Crystal, Case, Functional, Remark, Result
solid Mo(C5H4tBu)2H2, "molecular crystal, SG P-1, 2 f.u./primitive cell", rev-vdW-DF2, -, mass per unit volume 1.432 g cm⁻³
amorphous In-Zn oxide (In:Zn = 2:1), "O atom (bonded to 3 In; 3.88 Å from the defect) at interstitial H (charge -1; as H on metal; nearest metals Zn at 1.6 Å, In at 2.1 Å, In at 3.1 Å, In at 3.6 Å and Zn at 3.6 Å)", r2SCAN meta-GGA, "not checked against measurements; a learned potential made the glass; usually not the lowest form at this charge; without the cell's charged background, about 0.2 eV higher per unit of positive charge; with the core hole its sign may differ", initial-state O 1s binding energy relative to the average for oxygen in the defect-free film -0.60 eV; initial-state O 1s core-level shift (CLS) from the same atom's binding energy in the pristine structure -0.01 eV
α-cristobalite SiO2(101) surface with 4.9 single silanol groups per nm², "band of the bend of OH bonded to Si (the lower in wavenumber of 2 such; one mode per cell) at the reacting site before the step O-Hf(C5H5)(NMe2)2* → O-HfH(C5H5)(NMe2)* + MeN=CH2 (earlier: HfCp(NMe2)3 binds at O-H and loses NMe2 as HNMe2), in-plane cell area of 1.6 nm²", rev-vdW-DF2, not checked against measurements, IR intensity per cell with the field normal to the surface 1.8 km/mol
amorphous InGaZnO_x (In/Ga/Zn molar ratio 1/1/2), "Zn atom (bonded to 4 O at 1.94 to 2.09 Å), no defects, quench #6", HSE06 on r²SCAN geometries, "such values missed their lab check; a learned potential made the glass; the sign means little, as η is near 1", ⁶⁷Zn quadrupole coupling constant (C_Q) -9.6 MHz
amorphous Si52N56H16 (a model of Si-rich SiN:H at 13 at.% H concentration), "one H2O molecule, most favorable site in one cell, center to nearest glass atom 2.13 Å before insertion, shortest contact after insertion 1.71 Å for H–H, no thermal motion", r²SCAN+rVV10, "the glass is a bond-switching model; for the intact gas, which may also react with the glass", net molecular charge (Bader) -0.05 e; maximum intramolecular bond length d_max 0.981 angstrom; maximum host-atom displacement 0.17 angstrom; strain energy of the glass network 0.06 eV
a free-standing (011) film of 8 cation layers cut from non-polar orthorhombic (Pbcn) Hf0.5Zr0.5O2, "indexed on a 4.9 × 5.7 × 5.2 Å cell, Hf and Zr in alternate planes, bare", r²SCAN on r²SCAN+rVV10 geometries, not checked against measurements, surface energy (mean of both faces) 1.73 J m-2; relative energy ΔE referenced to monoclinic P21/c bulk 624.1 meV per cation; parent-crystal ΔE vs. bulk monoclinic (P21/c) 107.4 meV per cation; absolute vacuum-level difference between the two surfaces 0.28 eV
the reaction CCHCHC* → CHCHC* + C* on Rh(111), -, rev-vdW-DF2, -, dTS(C–C) of the breaking bond 2.08 angstrom; modulus of the imaginary harmonic frequency of the transition structure on a rigid slab 418 1/cm; transition-state net Bader charge of the adsorbate -0.69 e; ZPE difference between transition state and initial state -0.07 eV
gaseous Rh(C2H4)(CO), name: carbonyl(ethylene)rhodium, B2GP-PLYP-D3(BJ)//ωB97X-D3(BJ), not checked against measurements, IP_vert 8.31 eV; vertical electron affinity (VEA) 1.82 eV; adiabatic EA 2.00 eV; negative-ion vertical detachment energy 2.19 eV